According to PBEsol, neutral antisite vanadium on the titanium sublattice (12-fold site) in TiVCSi in Pmm2 (32 atoms/cell) has a density of states within about 0.4 eV of the Fermi level of 0.646 states/eV per atom.

At the SG4 level, fluorite-type PtAl2 in Fm-3m shows a density of states within about 0.4 eV of the Fermi level of 0.387 states/eV per atom.

According to mBEEF, Ca2FeRu3Si2P2 in C2 has a density of states within about 0.4 eV of the Fermi level of 0.481 states/eV per atom.

At the LDA level, Si substituting for Al in kappa-Co3AlC in Pm-3m (25% Si) shows a density of states within about 0.4 eV of the Fermi level of 0.659 states/eV per atom.

According to r²SCAN+D3(BJ), Sc3PdGaSn in I4/mmm has a density of states within about 0.4 eV of the Fermi level of 0.715 states/eV per atom and an energy of mixing from Sc3PdGa2 and Sc3PdSn2 in the P4/mmm structure of 23.90 meV/atom.

According to HSE06, a gold atom occupying a cobalt lattice site (Au_Co) in CoPd3Si4 in Pm (site fraction 1/4) has a density of states within about 0.4 eV of the Fermi level of 0.217 states/eV per atom.

According to HSE06, a neutral Nb vacancy in HfTa2Nb2C5 in R-3m (40-atom cell) has a density of states within about 0.4 eV of the Fermi level of 0.219 states/eV per atom.

At the optB88-vdW level, a neutral missing germanium atom (v_Ge) (5-fold site) in YPt2Ge2 in P4/nmm (30 atoms/cell) shows a density of states within about 0.4 eV of the Fermi level of 0.517 states/eV per atom.

At the r²SCAN+SOC level, a neutral B interstitial in MoN in Pm-3m (24-atom cell) shows a density of states within about 0.4 eV of the Fermi level of 0.429 states/eV per atom.

At the r2SCAN level, a tantalum atom occupying an yttrium lattice site (Ta_Y) (next to 12 Cu, 1 Ga and 3 Y) in Y3Cu8Ga in Cm (site fraction 1/9) shows a density of states within about 0.4 eV of the Fermi level of 0.538 states/eV per atom.

At the N12 level, Mg2Co3O8 in C2/m shows a density of states within about 0.4 eV of the Fermi level of 0.521 states/eV per atom, a spin polarisation near the Fermi level of -65.33 % and a largest spin moment on one atom of 0.603 μB.

According to r2SCAN, a lanthanum atom occupying a barium lattice site (La_Ba) in Ba2MgGa7 in P-4m2 (25% La doping) (remark: doubtful) has a density of states within about 0.4 eV of the Fermi level of 0.288 states/eV per atom.

According to N12, a neutral iridium self-interstitial (Ir_i) in Mg4La2IrCu in Amm2 (24 atoms/cell) has a density of states within about 0.4 eV of the Fermi level of 0.593 states/eV per atom.

According to r²SCAN+SOC, an antimony atom occupying a germanium lattice site (Sb_Ge) in Zr4NiGe in I422 (site fraction 1/4) has a density of states within about 0.4 eV of the Fermi level of 1.062 states/eV per atom.

At the LDA level, a neutral missing platinum atom (v_Pt) in HfFe4Pt in F-43m (24 atoms/cell) shows a density of states within about 0.4 eV of the Fermi level of 1.210 states/eV per atom, a spin polarisation near the Fermi level of -20.10 % and a largest spin moment on one atom of 1.961 μB.

According to N12, a lead atom occupying a germanium lattice site (Pb_Ge) in MnGaGe in P4/nmm (site fraction 1/8) has a density of states within about 0.4 eV of the Fermi level of 0.588 states/eV per atom, a spin polarisation near the Fermi level of -39.63 %, a net spin moment of the cell of 12.94 μB and a largest spin moment on one atom of 1.801 μB.